Simulation summary

| Crystal | Space group | Case | measured | Functional | Result |
|---|---|---|---|---|---|
| UPb3O6 | Pnma, orthorhombic | - | - | HSE06 | calculated band gap 2.84 eV |
| AuSr | Pm-3m, cubic | - | - | r2SCAN | total magnetic moment per atom 0.00 μB/atom |
| La4O4TeSe | P4/mmm | temperature: 300 | - | Boltzmann equation in PET-MAD (on a structure that the potential relaxed and DFT didn't) | orientationally averaged κ_ph at room temperature from the BTE with MLIP force constants 8.00 W/mK; phonon thermal conductivity in the direction of highest conductivity at room temperature from Boltzmann transport calculations with an ML potential 10.60 W/mK; lowest directional lattice thermal conductivity at room temperature from the Boltzmann transport equation with a machine-learning interatomic potential 2.80 W/mK; max-to-min anisotropy ratio of the phonon thermal conductivity at room temperature from BTE calculations with a machine-learned force field 3.81; κ_L,avg (300 K, isotopically pure, BTE, MLIP) 8.10 W/mK; mean frequency-normalised phonon linewidth at room temperature from MLIP-based Boltzmann transport 1.6 % |
| Nb2BaO6 | P-31m, trigonal | - | Nb2BaO6 (phase not stated): density = 5.44 g/cm³ | r2SCAN | D_calc 4.95 g/cm3; signed distance to the hull of all other phases (positive above) 16 meV/atom; atomization energy per atom 6.65 eV atom⁻¹ |
| Na5As2H | R3m | - | - | r2SCAN with independent particles and r2SCAN's gap, where absorption reaches 1 per μm | optical absorption edge taken at α = 1 μm⁻¹ 1.00 eV |
| AlMg4NaP4 | C2/m, monoclinic | - | - | a learned potential, harmonic, on a structure that the potential relaxed and DFT didn't | lowest zone-center optical phonon frequency (MLIP, imaginary shown as negative) 55 cm⁻¹; highest Γ-point phonon frequency without LO-TO splitting (machine-learning potential) 426 cm⁻¹; MLIP-predicted frequency of the softest cell-doubling mode (negative for an unstable mode) 32 cm⁻¹; imaginary soft-mode frequency from an ML potential (most negative value, 0 if none) 0 cm⁻¹; highest phonon wavenumber calculated with a machine-learning force field 456 cm⁻¹; first moment of the normalised phonon DOS from a machine-learned potential 239 cm⁻¹ |
| AlPd3 | Cmcm, orthorhombic | wavelength: 532, thickness: 10 | - | PBEsol, for the best-conducting or the mean polarisation | E_pl of the lowest plasmon mode (best-conducting or average polarization) 15.92 eV |
| Rh5CdZnIn37 | P4 | wavelength: 633, thickness: 10 | - | r2SCAN | spectrally averaged (400–700 nm) volume-normalised absorption of a small nanosphere in water 10.4 μm² per μm³; spectrally averaged (700–1350 nm) volume-normalised absorption of a small nanosphere in water 2.8 μm² per μm³; avg. imaginary dielectric constant from band-to-band transitions (800–2500 nm) 71.1 |